Calculated properties

tetragonal Ba2Pd4PtSn3 (P-4m2, no. 115) by r2SCAN → density 8.81 g/cm³
MnCo3Al2 (P4/mmm) by r2SCAN → net magnetic moment 0.0 μB/atom
tetragonal ScSnV (P4/nmm, no. 129) by r2SCAN → largest spin moment within a sphere 1.95 μB
tetragonal BiCl6Tl3 (P42/m, no. 84) by r²SCAN+rVV10 shifted to the HSE06 gap → refractive index at 589 nm (across c) 2.27, refractive index at 589 nm (along c) 2.23